r2SCANh run on La3In2Ga3O12 (Ia-3d) finished: calculated smallest valence-to-conduction band separation at the same k-point = 4.38 eV, volumetric mass density = 6.43 g cm⁻³, ΔE vs. competing phases = -23 meV per atom
HSE06 hybrid DFT run on Y2MgS4 (Pnma) finished: calculated smallest valence-to-conduction band separation at the same k-point = 3.51 eV
HSE06 hybrid DFT run on scandium carbodiimide (R-3c) finished: calculated smallest valence-to-conduction band separation at the same k-point = 4.69 eV
HSE06 hybrid DFT run on Ru2Si3 (Pbcn) finished: calculated smallest valence-to-conduction band separation at the same k-point = 1.09 eV [experiment: band gap = 1.1 eV (300 K)]
HSE06 hybrid DFT run on alpha-gallium germanium telluride finished: calculated smallest valence-to-conduction band separation at the same k-point = 0.67 eV, calculated fundamental gap including spin–orbit effects = 0.58 eV
HSE06+D3 run on chalcopyrite copper aluminum disulfide (I-42d) finished: calculated smallest valence-to-conduction band separation at the same k-point = 3.13 eV, volumetric mass density = 3.58 g cm⁻³, ΔE vs. competing phases = -50 meV per atom [experiment: band gap = 3.49 eV (chalcopyrite, direct), density = 3.47 g/cm³ (chalcopyrite)]
HSE06 hybrid DFT run on orthorhombic yttrium molybdate (Pbcn) finished: calculated smallest valence-to-conduction band separation at the same k-point = 5.54 eV
HSE06 hybrid DFT run on molybdenum dibromide dioxide (Cc) finished: calculated smallest valence-to-conduction band separation at the same k-point = 2.21 eV
HSE06 hybrid DFT run on barium aluminosilicate (C2/c) finished: calculated smallest valence-to-conduction band separation at the same k-point = 6.67 eV, calculated fundamental gap including spin–orbit effects = 6.65 eV
HSE06 hybrid DFT run on AsGePZn (I2₁2₁2₁) finished: calculated smallest valence-to-conduction band separation at the same k-point = 1.76 eV, calculated fundamental gap including spin–orbit effects = 1.61 eV
HSE06 hybrid DFT run on cadmium silicon phosphide (I-42d) finished: calculated smallest valence-to-conduction band separation at the same k-point = 2.02 eV, volumetric mass density = 3.96 g cm⁻³, ΔE vs. competing phases = -102 meV per atom [experiment: smallest direct gap = 2.71 eV (300 K, reflectance spectra), density = 3.997 g/cm³ (chalcopyrite, X-ray)]
r2SCANh run on AgIn2SbTe2 (I-4m2) finished: calculated smallest valence-to-conduction band separation at the same k-point = 0.57 eV, volumetric mass density = 5.77 g cm⁻³, ΔE vs. competing phases = 9 meV per atom
HSE06 hybrid DFT run on copper cadmium gallium selenide (CuCd₂GaSe₄) (Pmn2₁) finished: calculated smallest valence-to-conduction band separation at the same k-point = 1.34 eV, calculated fundamental gap including spin–orbit effects = 1.25 eV
r2SCAN meta-GGA run on BaZr(BO3)2 (R-3) finished: calculated smallest valence-to-conduction band separation at the same k-point = 4.88 eV
HSE06 hybrid DFT run on cadmium beryllium telluride (CdBe₄Te₅) (I-4) finished: calculated smallest valence-to-conduction band separation at the same k-point = 3.30 eV
HSE06 hybrid DFT run on beta-aluminum telluride finished: calculated smallest valence-to-conduction band separation at the same k-point = 2.54 eV, calculated fundamental gap including spin–orbit effects = 2.29 eV [experiment: Al2Te3 (hexagonal, P63mc): band gap = 2.3 eV; Al2Te3 (phase not stated): band gap = 2.4 eV]
HSE06 hybrid DFT run on ZnBeO2 (I-42d) finished: calculated smallest valence-to-conduction band separation at the same k-point = 4.63 eV
HSE06 hybrid DFT run on silver magnesium gallium telluride (AgMgGaTe₃) (Cm) finished: calculated smallest valence-to-conduction band separation at the same k-point = 1.09 eV
PBE0 run on gamma-magnesium orthogermanate finished: calculated smallest valence-to-conduction band separation at the same k-point = 5.99 eV, calculated fundamental gap including spin–orbit effects = 5.98 eV, volumetric mass density = 4.39 g cm⁻³, ΔE vs. competing phases = -15 meV per atom [experiment: density = 4.389 g/cm³ (spinel, single crystal, 298 K); Mg2GeO4 (spinel, Fd-3m): optical gap = 5.1 eV (film, spectroscopic ellipsometry)]
HSE06 hybrid DFT run on rubidium lead bromide (Pnma) finished: calculated smallest valence-to-conduction band separation at the same k-point = 3.76 eV
HSE06 hybrid DFT run on La2ZnO4 (Pnma) finished: calculated smallest valence-to-conduction band separation at the same k-point = 4.40 eV, calculated fundamental gap including spin–orbit effects = 4.35 eV
r2SCAN meta-GGA run on SrWN3 (C2/c) finished: calculated smallest valence-to-conduction band separation at the same k-point = 1.88 eV
HSE06 hybrid DFT run on gallium selenide (Ga₄Se₃) (Pnnm) finished: calculated smallest valence-to-conduction band separation at the same k-point = 1.09 eV, calculated fundamental gap including spin–orbit effects = 1.08 eV
r2SCANh run on CdSc2S4 (Fd-3m) finished: calculated smallest valence-to-conduction band separation at the same k-point = 1.97 eV, calculated fundamental gap including spin–orbit effects = 1.94 eV, volumetric mass density = 3.52 g cm⁻³, ΔE vs. competing phases = -25 meV per atom [experiment: band gap = 2.3 eV (spinel), optical gap = 2.3 eV (spinel, optical absorption)]